First-principles data

Ba3O5Si in #140 was studied in evGW@r2SCAN, where its calculated largest gap near EF equals 5.553 eV and its calculated HOMO-LUMO energy gap ΔEHL equals 5.553 eV.